Computed values

## Pd2CuAg7 (space group Pm)
r²SCAN results
bulk modulus: 121 GPa

## tetragonal LiPN<sub>2</sub> (space group I-42d)
r²SCAN results
shear modulus: 107 GPa
Young's modulus: 258 GPa

## rhombohedral AcPaO<sub>4</sub> (space group R-3m)
r2SCAN+rVV10 results
formation energy: -4.00 eV per atom

## MgO supercell with 1 missing Mg and an extra 1 C, 1 O and 3 H (q = +1, structure 78941d)
PBEsol results
energy from the start: -0.57 eV